Calculated properties

According to r²SCAN+rVV10 on rescaled rev-vdW-DF2 geometries, fluorine outdiffusion at the rhodium (111) surface (the most weakly bound atom of an adsorbed layer of 5.3 F atoms/nm² (3 per cell), with the others left on the surface, from its most stable site 2.15 to 4.3 Å deep to that on the surface) (remark: not checked against measurements; the slab may have a lower magnetic state; a host atom moved far off its site; metastable, as a structure with a displaced host atom lies lower; a lower route may have been missed) has a zero-point-exclusive overall barrier height of 1.10 eV.
At the rev-vdW-DF2 level, the band of the Si-O stretch of O bonded to Ga and Si (mixed with the Ga-O stretch of O bonded to Ga and Si; one mode per cell) at the reacting site after the step O-H* + SiH3(NiPr2) → O-SiH3* + HNiPr2 on amorphous InGaZnO$_{4}$ with a surface OH density of 6.9 nm⁻² (1.2 nm² per periodic cell) (remark: one small patch, and a learned potential made the glass; the product may have lower forms) shows a mean length of the bonds involved in the stretch of 1.639 angstrom.
According to PBEsol, Ga at the Σ7 (321)[-111] symmetric tilt grain boundary in bcc Mo (one solute per 0.93 nm² of boundary area) (remark: the same calculation in r2SCAN missed its lab check) has an E$_{seg}$,min (from a bulk Mo substitutional site, negative if bound) of -0.62 eV.
According to r2SCAN, the (Si$_{B}$ + Mg$_{B}$) complex in BN (F-43m) (charge 0, atom: Mg with 4 N at 1.80 to 1.85 Å, part of the defect) has a ground-state q$_{Bader}$(Mg) of 1.55 e.